Simulation summary

Within DD-PBE0 on HSE06 geometries, a vacancy of In in bixbyite In2O3 [Ia-3] (charge +2, spin 3/2, on the In site with 6 O at a mean 2.19 Å, about C2 symmetry, nucleus: In with 6 O at 2.10 to 2.27 Å, 2.27 Å from the atom with the most spin, mean of 2 alike) (remark: a lower, rearranged state exists; the state is in doubt; the ground state is unsure; the isotropic part lacks core polarization) is found to have an isotropic hyperfine coupling constant a_iso for ¹¹⁵In of -29.9 MHz and a ¹¹⁵In dipolar hyperfine coupling T (A∥ = A_iso + 2T) of -0.43 MHz.
Lithium replacing zinc next to a vacant oxygen site in monoclinic InGaZnO4 (indium gallium zinc oxide) [No. 10] (Ga and Zn ordered in rows, charge 0, spin 1/2, on the O site with 3 In and 1 Zn at a mean 2.12 Å, about Cs symmetry, nucleus: In with 5 O at 2.13 to 2.21 Å, 3.38 Å from the atom with the most spin, mean of 2 alike) was studied in r2SCAN on HSE06 geometries (remark: this charge is never the stable one; the isotropic part lacks core polarization), where its isotropic hyperfine coupling constant a_iso for ¹¹⁵In equals 946 MHz and its ¹¹⁵In dipolar hyperfine coupling T (A∥ = A_iso + 2T) equals 26.3 MHz.